First-principles data

Calculations on a Si dangling bond (backed by three O) with added NH2 near the interface of SiO2 on Si0.5Ge0.5(001) strained to Si (3.2 Å into the amorphous SiO2 from interface 2) with r²SCAN (remark: one site in one model; shallow levels aren't counted; a lower structure may be missing; its depth differs with its charge) yield a q (E_VBM ≤ E_F ≤ E_CBM, Si0.5Ge0.5) of 0.00 e.